Simulation summary

According to PET-OMAD-S (machine-learned potential), MoLuO4Br [P-1] (uniaxially strained by +0.8% along [001]) has a lowest optical phonon at the zone centre (negative if imaginary) of 45.56 cm⁻¹.